DFT results

1. luberoite (Pt<sub>5</sub>Se<sub>4</sub>): r²SCAN ω<sub>max</sub> 251 cm^-1, first moment of the normalized phonon density of states 159 cm^-1, Debye temperature θ<sub>D</sub> from the average phonon frequency 304 K, maximum phonon gap 0 cm^-1, vibrational zero-point energy 29.5 meV per atom, gravimetric heat capacity at constant volume (298 K) 0.165 J/g·K
2. Bi<sub>2</sub>CuPtO<sub>6</sub> (P2<sub>1</sub>/c, #14): r²SCAN (remark: may be too low, without LO-TO splitting) ω<sub>max</sub> 649 cm^-1
3. Li<sub>2</sub>C<sub>2</sub>O<sub>4</sub> (P2<sub>1</sub>/c, #14): r²SCAN ω<sub>max</sub> 1783 cm^-1, frequency of the highest longitudinal optical (LO) mode at the Γ point 1783 cm^-1, first moment of the normalized phonon density of states 586 cm^-1, Debye temperature θ<sub>D</sub> from the average phonon frequency 1125 K, maximum phonon gap 433 cm^-1, vibrational zero-point energy 109.1 meV per atom
4. Cs<sub>3</sub>PuO<sub>4</sub>(OH)<sub>2</sub>·3H<sub>2</sub>O (C2/c, #15): r²SCAN ω<sub>max</sub> 3719 cm^-1, frequency of the highest longitudinal optical (LO) mode at the Γ point 3719 cm^-1, first moment of the normalized phonon density of states 802 cm^-1, Debye temperature θ<sub>D</sub> from the average phonon frequency 1538 K, maximum phonon gap 1242 cm^-1, vibrational zero-point energy 149.1 meV per atom
5. Rb2CuV2O4(PO4)2 (P21/c): r²SCAN ω<sub>max</sub> 1141 cm^-1, first moment of the normalized phonon density of states 432 cm^-1, Debye temperature θ<sub>D</sub> from the average phonon frequency 828 K, maximum phonon gap 296 cm^-1, vibrational zero-point energy 80.3 meV per atom, gravimetric heat capacity at constant volume (298 K) 0.560 J/g·K
6. La<sub>2</sub>ZnO<sub>4</sub> (Pnma, #62): r²SCAN ω<sub>max</sub> 673 cm^-1, frequency of the highest longitudinal optical (LO) mode at the Γ point 673 cm^-1, first moment of the normalized phonon density of states 271 cm^-1, Debye temperature θ<sub>D</sub> from the average phonon frequency 520 K, maximum phonon gap 22 cm^-1, vibrational zero-point energy 50.4 meV per atom
7. PbErCuSe<sub>3</sub> (Pnma, #62): r²SCAN ω<sub>max</sub> 203 cm^-1, first moment of the normalized phonon density of states 110 cm^-1, Debye temperature θ<sub>D</sub> from the average phonon frequency 212 K, maximum phonon gap 0 cm^-1, vibrational zero-point energy 20.5 meV per atom, gravimetric heat capacity at constant volume (298 K) 0.216 J/g·K
8. InRuO<sub>4</sub> (P2/c, #13): r²SCAN ω<sub>max</sub> 768 cm^-1, first moment of the normalized phonon density of states 370 cm^-1, Debye temperature θ<sub>D</sub> from the average phonon frequency 710 K, maximum phonon gap 23 cm^-1, vibrational zero-point energy 68.8 meV per atom, gravimetric heat capacity at constant volume (298 K) 0.403 J/g·K
9. Ti<sub>6</sub>Al<sub>2</sub>C (Fm-3m, #225): r²SCAN ω<sub>max</sub> 608 cm^-1, first moment of the normalized phonon density of states 246 cm^-1, Debye temperature θ<sub>D</sub> from the average phonon frequency 472 K, maximum phonon gap 219 cm^-1, vibrational zero-point energy 45.8 meV per atom, gravimetric heat capacity at constant volume (298 K) 0.556 J/g·K
10. BaPt(AsO4)2 (P-3): r²SCAN ω<sub>max</sub> 895 cm^-1, frequency of the highest longitudinal optical (LO) mode at the Γ point 895 cm^-1, first moment of the normalized phonon density of states 389 cm^-1, Debye temperature θ<sub>D</sub> from the average phonon frequency 747 K, maximum phonon gap 198 cm^-1, vibrational zero-point energy 72.4 meV per atom
11. Ba(NH<sub>3</sub>)(BH<sub>4</sub>)<sub>2</sub> (Pnma, #62): r²SCAN ω<sub>max</sub> 3575 cm^-1, frequency of the highest longitudinal optical (LO) mode at the Γ point 3574 cm^-1, first moment of the normalized phonon density of states 1133 cm^-1, Debye temperature θ<sub>D</sub> from the average phonon frequency 2174 K, maximum phonon gap 997 cm^-1, vibrational zero-point energy 210.8 meV per atom
12. Ti<sub>2</sub>V(PO<sub>4</sub>)<sub>3</sub> (R-3c, #167): r2SCAN+U (remark: has imaginary modes; may be too low, without LO-TO splitting) ω<sub>max</sub> 1075 cm^-1
13. La2P3N7 (C2/c): r²SCAN ω<sub>max</sub> 1164 cm^-1, frequency of the highest longitudinal optical (LO) mode at the Γ point 1164 cm^-1, first moment of the normalized phonon density of states 518 cm^-1, Debye temperature θ<sub>D</sub> from the average phonon frequency 993 K, maximum phonon gap 44 cm^-1, vibrational zero-point energy 96.3 meV per atom
14. Ag<sub>2</sub>MnCr<sub>2</sub>S<sub>6</sub> (C2/m, #12): r²SCAN ω<sub>max</sub> 401 cm^-1, frequency of the highest longitudinal optical (LO) mode at the Γ point 401 cm^-1, first moment of the normalized phonon density of states 227 cm^-1, Debye temperature θ<sub>D</sub> from the average phonon frequency 436 K, maximum phonon gap 0 cm^-1, vibrational zero-point energy 42.2 meV per atom
15. KFe2Se3 (Cmcm): r²SCAN ω<sub>max</sub> 317 cm^-1, first moment of the normalized phonon density of states 146 cm^-1, Debye temperature θ<sub>D</sub> from the average phonon frequency 281 K, maximum phonon gap 0 cm^-1, vibrational zero-point energy 27.2 meV per atom, gravimetric heat capacity at constant volume (298 K) 0.365 J/g·K
16. ZrFe<sub>4</sub>Al<sub>8</sub> (I4/mmm, #139): r²SCAN ω<sub>max</sub> 451 cm^-1, first moment of the normalized phonon density of states 259 cm^-1, Debye temperature θ<sub>D</sub> from the average phonon frequency 497 K, maximum phonon gap 14 cm^-1, vibrational zero-point energy 48.2 meV per atom, gravimetric heat capacity at constant volume (298 K) 0.532 J/g·K
17. alpha-MnAs (P6<sub>3</sub>/mmc, #194): r²SCAN ω<sub>max</sub> 269 cm^-1, first moment of the normalized phonon density of states 162 cm^-1, Debye temperature θ<sub>D</sub> from the average phonon frequency 311 K, maximum phonon gap 0 cm^-1, vibrational zero-point energy 30.1 meV per atom, gravimetric heat capacity at constant volume (298 K) 0.363 J/g·K
18. C<sub>2</sub>H<sub>3</sub>KN<sub>8</sub>O<sub>2</sub> (P-1, #2): r2SCAN+rVV10 ω<sub>max</sub> 3601 cm^-1, frequency of the highest longitudinal optical (LO) mode at the Γ point 3601 cm^-1, first moment of the normalized phonon density of states 878 cm^-1, Debye temperature θ<sub>D</sub> from the average phonon frequency 1684 K, maximum phonon gap 1196 cm^-1, vibrational zero-point energy 163.3 meV per atom
19. SrCaZnAsP (Cmc2<sub>1</sub>, #36): r²SCAN ω<sub>max</sub> 306 cm^-1, frequency of the highest longitudinal optical (LO) mode at the Γ point 306 cm^-1, first moment of the normalized phonon density of states 163 cm^-1, Debye temperature θ<sub>D</sub> from the average phonon frequency 313 K, maximum phonon gap 0 cm^-1, vibrational zero-point energy 30.3 meV per atom
20. WMo<sub>3</sub>Se<sub>2</sub>S<sub>6</sub> (P-6m2, #187): r2SCAN+rVV10 ω<sub>max</sub> 467 cm^-1, first moment of the normalized phonon density of states 269 cm^-1, Debye temperature θ<sub>D</sub> from the average phonon frequency 517 K, maximum phonon gap 35 cm^-1, vibrational zero-point energy 50.1 meV per atom, gravimetric heat capacity at constant volume (298 K) 0.312 J/g·K
21. BaGaSnH (P3m1, #156): r²SCAN ω<sub>max</sub> 1308 cm^-1, frequency of the highest longitudinal optical (LO) mode at the Γ point 1293 cm^-1, first moment of the normalized phonon density of states 318 cm^-1, Debye temperature θ<sub>D</sub> from the average phonon frequency 609 K, maximum phonon gap 549 cm^-1, vibrational zero-point energy 59.1 meV per atom
22. CoB (Pnma): r²SCAN (remark: may be too low, without LO-TO splitting) ω<sub>max</sub> 789 cm^-1
23. AgBiO2 (P21/m): r2SCAN+rVV10 ω<sub>max</sub> 635 cm^-1, frequency of the highest longitudinal optical (LO) mode at the Γ point 635 cm^-1, first moment of the normalized phonon density of states 245 cm^-1, Debye temperature θ<sub>D</sub> from the average phonon frequency 470 K, maximum phonon gap 8 cm^-1, vibrational zero-point energy 45.6 meV per atom
24. SrCoO<sub>3</sub> (Pna2<sub>1</sub>, #33): r2SCAN+U ω<sub>max</sub> 692 cm^-1, frequency of the highest longitudinal optical (LO) mode at the Γ point 687 cm^-1, first moment of the normalized phonon density of states 353 cm^-1, Debye temperature θ<sub>D</sub> from the average phonon frequency 677 K, maximum phonon gap 0 cm^-1, vibrational zero-point energy 65.6 meV per atom
25. K<sub>3</sub>BiSe<sub>3</sub> (P2<sub>1</sub>3, #198): r2SCAN+rVV10 ω<sub>max</sub> 202 cm^-1, frequency of the highest longitudinal optical (LO) mode at the Γ point 202 cm^-1, first moment of the normalized phonon density of states 107 cm^-1, Debye temperature θ<sub>D</sub> from the average phonon frequency 206 K, maximum phonon gap 11 cm^-1, vibrational zero-point energy 20.0 meV per atom
26. NdB3O6 (C2/c): r²SCAN ω<sub>max</sub> 1570 cm^-1, frequency of the highest longitudinal optical (LO) mode at the Γ point 1570 cm^-1, first moment of the normalized phonon density of states 603 cm^-1, Debye temperature θ<sub>D</sub> from the average phonon frequency 1157 K, maximum phonon gap 42 cm^-1, vibrational zero-point energy 112.2 meV per atom
27. LaCrIrO<sub>6</sub> (P-31c, #163): r2SCAN+U ω<sub>max</sub> 712 cm^-1, first moment of the normalized phonon density of states 354 cm^-1, Debye temperature θ<sub>D</sub> from the average phonon frequency 679 K, maximum phonon gap 88 cm^-1, vibrational zero-point energy 65.9 meV per atom, gravimetric heat capacity at constant volume (298 K) 0.358 J/g·K
28. Bi<sub>2</sub>ZnSnO<sub>6</sub> (P2<sub>1</sub>/c, #14): r²SCAN ω<sub>max</sub> 606 cm^-1, frequency of the highest longitudinal optical (LO) mode at the Γ point 606 cm^-1, first moment of the normalized phonon density of states 274 cm^-1, Debye temperature θ<sub>D</sub> from the average phonon frequency 526 K, maximum phonon gap 0 cm^-1, vibrational zero-point energy 51.0 meV per atom
29. Ba<sub>2</sub>AuP (Fm-3m, #225): r2SCAN+rVV10 ω<sub>max</sub> 214 cm^-1, frequency of the highest longitudinal optical (LO) mode at the Γ point 213 cm^-1, first moment of the normalized phonon density of states 92 cm^-1, Debye temperature θ<sub>D</sub> from the average phonon frequency 176 K, maximum phonon gap 25 cm^-1, vibrational zero-point energy 17.1 meV per atom
30. Y<sub>5</sub>Ta<sub>2</sub>O<sub>12</sub> (C2/m, #12): r²SCAN (remark: has imaginary modes; may be too low, without LO-TO splitting) ω<sub>max</sub> 770 cm^-1
31. Al<sub>2</sub>TiCl<sub>8</sub> (C2/c, #15): r2SCAN+U+rVV10 ω<sub>max</sub> 572 cm^-1, frequency of the highest longitudinal optical (LO) mode at the Γ point 572 cm^-1, first moment of the normalized phonon density of states 212 cm^-1, Debye temperature θ<sub>D</sub> from the average phonon frequency 408 K, maximum phonon gap 97 cm^-1, vibrational zero-point energy 39.5 meV per atom
32. KNaZnP<sub>2</sub>O<sub>7</sub> (P2<sub>1</sub>/c, #14): r²SCAN ω<sub>max</sub> 1219 cm^-1, frequency of the highest longitudinal optical (LO) mode at the Γ point 1219 cm^-1, first moment of the normalized phonon density of states 445 cm^-1, Debye temperature θ<sub>D</sub> from the average phonon frequency 853 K, maximum phonon gap 167 cm^-1, vibrational zero-point energy 82.7 meV per atom